{"compound": "OH-terminated anatase TiO₂(001) (4.7 terminal OH nm⁻²)", "system": "surface Ti atom (bonded to 6 O; 1.5 Å below the adsorbate-free surface's top heavy atom) beside intact adsorbed ClF3, surface concentration Γ = 0.78 nm⁻²", "method": "r2SCAN+rVV10", "remark": "the real surface's full reconstruction is left out; partly dissociated, with a bond stretched by over 18%", "shortest bond length Ti-O [Å]": 1.80, "longest bond length Ti-O [Å]": 2.17}
{"compound": "2×1-reconstructed Si(100) slab with both atoms of every dimer singly Cl-terminated", "system": "Ti atom (in C4H12O4Ti; bonded to 4 O, and to Cl of the surface) of reacted Ti(OMe)4 (turned into C4H12ClO4Ti (with Cl from the slab, on Si)), surface concentration Γ = 0.85 nm⁻²", "method": "r2SCAN+rVV10", "remark": "other products may be lower", "shortest bond length Ti-O [Å]": 1.77, "longest bond length Ti-O [Å]": 2.29, "bond length Ti-Cl (to the surface) [Å]": 2.37, "height above the adsorbate-free surface's top heavy atom [Å]": 1.2}